Calculated properties

Within DFT (PBEsol), HfNiP (Pnma) is found to have a mean density of states in a window of roughly ±0.4 eV centred on EF of 0.492 states/eV per atom. Within HISS, TaNi2Si2 (Fmmm) is found to have a mean density of states in a window of roughly ±0.4 eV centred on EF of 0.253 states/eV per atom.